Crystal  Space group  System  Functional  Result
PtPdNi2Si4  Pm  -  LDA  volume 13 Å³ per atom
GeAsSe  -  isolated sheet, uniaxial strain of +2% in the sheet plane, transverse to the shortest primitive vector, no Poisson relaxation  SevenNet-l3i5 (machine-learned potential)  energy difference ΔE with respect to the unstrained lattice 1.374 meV/atom; in-plane uniaxial stress (+ tensile, − compressive) 0.494 N/m